First-principles data

Compound; Symmetry; System; Method; Remark; E_vac − E_VBM [eV]
(100) ordered In0.875Al0.125As surface; F-43m; terminated by a half-occupied layer of In over 4 As, from the bulk band edges; DFT-HSE06; -; 4.89
(10-12) Mg2CdO3 surface; P-3m1; terminated by Mg2CdO3 over Mg2CdO3, from the bulk band edges; DFT-HSE06; -; 5.84
(100) orthorhombic zirconium tungstate phosphate surface; -; terminated by O over O, O and P, from the bulk band edges; DFT-r2SCAN; -; 8.49
(110) SrLaCrO4 surface; I4mm; terminated by a half-occupied layer of O over SrLaCrO2, from the bulk band edges; r2SCAN+U; -; 4.80
(010) Mn2HfWO8 surface; Cmmm; terminated by 2 O over Mn2HfWO4, from the bulk band edges; DFT-HSE06; -; 7.78
Ti6Ga2O; Fm-3m; (110) surface, ending in 2 Ti over Ti2Ga2O, from the bulk band edges; DFT-HSE06; -; 3.82
orthorhombic Y2W3O12; Pbcn; (011) surface, ending in O (out of 3 O) over O, WO, O, O, O, 2 O (out of 3 O) and O, from the bulk band edges; DFT-HSE06; -; 9.53
(103) Cu2BeSnSe4 surface; I-4; terminated by a half-occupied layer of Sn over Se, from the bulk band edges; DFT-r2SCAN; -; 5.17
(001) titanium(IV) oxysulfate surface; C2/c; terminated by O over 3 O, from the bulk band edges; DFT-r2SCAN; -; 9.65
(100) NaHgPO4 surface; Cmcm; terminated by O over NaHgPO2, from the bulk band edges; DFT-HSE06; -; 7.75
Hf3TiO8; I-42m; (001) surface, ending in 2 O over HfTi, from the bulk band edges; DFT-HSE06; -; 8.78
(10-11) Ba3Mn2PtO9 surface; R-3m; terminated by BaO over Ba, from the bulk band edges; DFT-HSE06; -; 4.44
(10-10) lanthanum indate surface; P63/mmc; terminated by InO2 over La2O2, from the bulk band edges; DFT-r2SCAN; -; 5.93
(30-1) ordered MgGeAs1.5P0.5 surface; C2; terminated by Mg2Ge2As3P over Mg2Ge2As3P, from the bulk band edges; DFT-r2SCAN; -; 5.34
YCu7O12; Im-3; (110) surface, ending in 2 O over O, from the bulk band edges; DFT-HSE06; -; 7.95
Co(VO)2(PO4)2; P21/c; (010) surface, ending in P over CoO4, from the bulk band edges; r2SCAN+U; -; 6.39
(013) In2SiF6 surface; Fmmm; terminated by In over F, F and SiF2, from the bulk band edges; r2SCAN+rVV10; -; 5.64
(10-12) SrCa2O3 surface; P-3m1; terminated by SrCa2O3 over SrCa2O3, from the bulk band edges; DFT-HSE06; -; 4.77
(013) BaNd2CoO5 surface; Immm; terminated by O over O and Nd, from the bulk band edges; r2SCAN+U; 4f levels left out; 3.98
(111) Hg2GeO4 surface; Fddd; terminated by Hg over O, from the bulk band edges; DFT-r2SCAN; -; 6.45
(100) Sr2CuInO3S surface; P4/nmm; terminated by Sr2CuInO3S over Sr2CuInO3S, from the bulk band edges; DFT-HSE06; -; 3.91
(10-2) Sr2RhF7 surface; P21/c; terminated by F over 2 F, F and F, from the bulk band edges; DFT-r2SCAN; -; 6.74
(11-1) ordered Mg0.25Zn0.75O surface; Cm; terminated by MgZnO2 over Zn2O2, from the bulk band edges; DFT-HSE06; -; 6.43
(11-2) KCrV2O7 surface; P2/c; terminated by a half-occupied layer of O over a half-occupied layer of O and O, from the bulk band edges; DFT-HSE06; -; 7.74
(100) orthorhombic CaGe2O5 surface; -; terminated by 2 O over Ca, from the bulk band edges; DFT-r2SCAN; -; 7.34
SrGaGeH; P3m1; (10-10) surface, ending in GaH over Ge, from the bulk band edges; DFT-HSE06; -; 5.21
SrZn2As2; P-3m1; (0001) surface, ending in Zn over As, from the bulk band edges; DFT-HSE06; -; 4.69
(110) cubic K2Sn2O3 surface; -; terminated by a half-occupied layer of O over O and K2Sn2, from the bulk band edges; DFT-HSE06; -; 3.88
(010) Ba2LaAlTe5 surface; Cmc21; terminated by Te over Te, from the bulk band edges; r2SCAN+rVV10; -; 5.86
anhydrite (CaSO4); Cmcm; (001) surface, ending in O over CaSO2, from the bulk band edges; DFT-r2SCAN; -; 7.74
(100) CaCoN surface; P42/mmc; terminated by Ca2N over Co2N, from the bulk band edges; DFT-r2SCAN; -; 3.00
(101) Th2N2Te surface; I4/mmm; terminated by Th over N, from the bulk band edges; DFT-r2SCAN; -; 3.05